Calculated properties

At the r2SCAN level, an O atom (bonded to 3 In and 1 Zn; 3.02 Å from the defect) at interstitial H (charge -1; as a hydroxyl; nearest metals Zn at 2.6 Å, In at 2.6 Å, Ga at 2.6 Å, Zn at 2.6 Å and Ga at 2.7 Å) in amorphous In-Ga-Zn oxide (In:Ga:Zn = 5:1:3) (remark: such values missed their lab check; a learned potential made the glass; it may ionize in a larger cell; metals trap two of the electrons, and in HSE06 such forms are almost never as stable as charge +1; includes a lasting rearrangement of the glass) shows a quadrupole coupling C_Q of ¹⁷O of 2.09 MHz and a field-gradient asymmetry η of 0.52.

At the r2SCAN with semicore states level, an O atom (bonded to 2 In and 2 Ga at 1.94 to 2.36 Å) in amorphous indium-gallium oxide (1:2 In:Ga) (sample 7, generated by quenching, no defect introduced) (remark: such values missed their lab check; a learned potential made the glass; the sign means little, as η is near 1) shows a quadrupole coupling C_Q of ¹⁷O of -2.32 MHz.

At the HSE06 on r2SCAN geometries level, an O atom (bonded to 2 Ga and 1 Zn; 3.53 Å from the defect) at an O vacancy holding one H (charge -1; as H on metal; the missing O was bonded to 2 Ga and 1 Zn; nearest metals Ga at 1.6 Å, Ga at 1.6 Å, Zn at 2.3 Å, Ga at 2.9 Å and Ga at 3.1 Å) in amorphous gallium-zinc oxide (5:1 Ga:Zn) (remark: such values missed their lab check; a learned potential made the glass; metals trap two of the electrons; the sign means little, as η is near 1) shows a quadrupole coupling C_Q of ¹⁷O of 5.01 MHz.

According to LAK on r2SCAN geometries, an O atom (bonded to 4 In at 2.06 to 2.37 Å) in In₂O₃ with an amorphous structure (sample 6, generated by quenching, no defect introduced) (remark: such values missed their lab check; a learned potential made the glass) has a quadrupole coupling C_Q of ¹⁷O of 1.89 MHz.

At the r2SCAN level, an O atom (bonded to 1 In and 2 Ga; 2.73 Å from the defect) (the lower in coupling of 2 such) at an O vacancy holding two H (charge +2; as one H on metal and a hydroxyl; the missing O was bonded to 1 In, 2 Ga and 1 Zn; nearest metals Ga at 1.8 Å, Ga at 2.3 Å, In at 2.4 Å, Zn at 2.8 Å and Ga at 3.4 Å) in amorphous oxide with a metal composition of In:Ga:Zn = 2:3:1 (remark: such values missed their lab check; a learned potential made the glass) shows a quadrupole coupling C_Q of ¹⁷O of 3.55 MHz and a field-gradient asymmetry η of 0.48.

At the HSE06 on r2SCAN geometries level, an O atom (bonded to 3 Ga; 3.53 Å from the defect) at an O vacancy with two H 4.2 and 7.2 Å away (charge +2; as one H on metal and a hydroxyl; the missing O was bonded to 3 Ga; the metals nearest to the vacant site are Ga at 1.9 Å, Ga at 2.2 Å, Ga at 2.3 Å, Ga at 3.0 Å and Ga at 3.0 Å) in amorphous indium-gallium oxide (1:5 In:Ga) (remark: such values missed their lab check; a learned potential made the glass) shows a quadrupole coupling C_Q of ¹⁷O of 5.68 MHz.

At the r2SCAN level, an O atom (bonded to 1 In and 3 Zn; 2.84 Å from the defect) at an O vacancy with one H 4.2 Å away (charge -1; as H on metal; the missing O was bonded to 1 In and 3 Zn; the metals nearest to the vacant site are Ga at 1.5 Å, In at 1.8 Å, Zn at 2.5 Å, Zn at 2.6 Å and Zn at 3.3 Å) in amorphous oxide with a metal composition of In:Ga:Zn = 1:1:4 (remark: such values missed their lab check; a learned potential made the glass; metals trap two of the electrons, and in HSE06 such forms are almost never as stable as charge +1) shows a quadrupole coupling C_Q of ¹⁷O of -1.71 MHz and a field-gradient asymmetry η of 0.80.

At the HSE06 on r2SCAN geometries level, an O atom (bonded to 3 In and 1 Zn; 2.87 Å from the defect) at an O vacancy holding one H (charge +1; as H on metal; the missing O was bonded to 3 In and 1 Zn; nearest metals In at 2.3 Å, In at 2.4 Å, In at 2.4 Å, Zn at 2.7 Å and In at 2.9 Å) in amorphous indium-zinc oxide (2:1 In:Zn) (remark: such values missed their lab check; a learned potential made the glass; the structure isn't a minimum in HSE06; includes a lasting rearrangement of the glass) shows a quadrupole coupling C_Q of ¹⁷O of -3.30 MHz.

According to LAK on r2SCAN geometries, an O atom (bonded to 2 Ga and 1 Zn; 3.45 Å from the defect) at an O vacancy (charge +2; the missing O was bonded to 1 In and 3 Zn; nearest metals Zn at 2.2 Å, Zn at 2.2 Å, Zn at 2.3 Å, In at 2.4 Å and Zn at 3.0 Å) in amorphous oxide with a metal composition of In:Ga:Zn = 1:3:6 (remark: such values missed their lab check; a learned potential made the glass; includes a lasting rearrangement of the glass; the sign means little, as η is near 1) has a quadrupole coupling C_Q of ¹⁷O of 5.01 MHz.

According to LAK on r2SCAN geometries, an O atom (bonded to 1 In and 2 Ga at 1.84 to 2.07 Å) in amorphous indium-gallium oxide (1:1 In:Ga) (sample 8, generated by quenching, no defect introduced) (remark: such values missed their lab check; a learned potential made the glass) has a quadrupole coupling C_Q of ¹⁷O of 5.61 MHz.

According to HSE06 on r2SCAN geometries, an O atom (bonded to 1 Ga and 2 Zn; 2.74 Å from the defect) at an O vacancy (charge 0; the missing O was bonded to 1 Ga and 2 Zn; nearest metals Ga at 1.5 Å, Zn at 1.6 Å, Zn at 1.8 Å, Zn at 2.9 Å and Zn at 3.8 Å) in amorphous gallium-zinc oxide (1:1 Ga:Zn) (remark: such values missed their lab check; a learned potential made the glass) has a quadrupole coupling C_Q of ¹⁷O of 5.13 MHz.

According to HSE06 on r2SCAN geometries, an O atom (bonded to 3 Ga; 2.88 Å from the defect) at interstitial H (charge -1; as H on metal; nearest metals Ga at 1.6 Å, Zn at 2.1 Å, Zn at 2.8 Å, Ga at 2.9 Å and Zn at 3.5 Å) in amorphous gallium-zinc oxide (2:1 Ga:Zn) (remark: such values missed their lab check; a learned potential made the glass; usually not the lowest form at this charge; includes a lasting rearrangement of the glass) has a quadrupole coupling C_Q of ¹⁷O of 6.24 MHz.

At the HSE06 on r2SCAN geometries level, an O atom (bonded to 2 In and 2 Ga; 2.66 Å from the defect) at an O vacancy holding one H (charge +1; as H on metal; the missing O was bonded to 2 In and 1 Ga; nearest metals In at 1.9 Å, Ga at 2.0 Å, In at 2.5 Å, In at 3.4 Å and In at 3.4 Å) in amorphous indium-gallium oxide (2:1 In:Ga) (remark: such values missed their lab check; a learned potential made the glass) shows a quadrupole coupling C_Q of ¹⁷O of 1.73 MHz.

According to r2SCAN, an O atom (bonded to 2 Ga and 1 Zn; 2.94 Å from the defect) at an O vacancy with one H 3.9 Å away (charge -1; as H on metal; the missing O was bonded to 2 Ga and 1 Zn; the metals nearest to the vacant site are Zn at 1.2 Å, Ga at 1.8 Å, Ga at 2.2 Å, Zn at 3.1 Å and Zn at 3.6 Å) in amorphous oxide with a metal composition of In:Ga:Zn = 1:3:2 (remark: such values missed their lab check; a learned potential made the glass; metals trap two of the electrons, and in HSE06 such forms are almost never as stable as charge +1; includes a lasting rearrangement of the glass) has a quadrupole coupling C_Q of ¹⁷O of 4.33 MHz and a field-gradient asymmetry η of 0.86.

At the HSE06 on r2SCAN geometries level, an O atom (bonded to 1 In, 1 Ga and 2 Zn; 3.88 Å from the defect) at an O vacancy holding one H (charge +1; as H on metal; the missing O was bonded to 2 Ga and 1 Zn; nearest metals Ga at 1.8 Å, Zn at 2.2 Å, Ga at 2.9 Å, Zn at 3.1 Å and Zn at 3.2 Å) in amorphous oxide with a metal composition of In:Ga:Zn = 1:1:2 (remark: such values missed their lab check; a learned potential made the glass; includes a lasting rearrangement of the glass) shows a quadrupole coupling C_Q of ¹⁷O of 5.24 MHz.

At the LAK on r2SCAN geometries level, an O atom (bonded to 1 In and 3 Zn; 3.10 Å from the defect) at an O vacancy (charge +2; the missing O was bonded to 2 In and 2 Zn; nearest metals In at 2.2 Å, Zn at 2.2 Å, In at 2.4 Å, Zn at 2.5 Å and Zn at 3.2 Å) in amorphous In-Zn oxide (In:Zn = 1:5) (remark: such values missed their lab check; a learned potential made the glass; the structure isn't a minimum in HSE06) shows a quadrupole coupling C_Q of ¹⁷O of -2.93 MHz.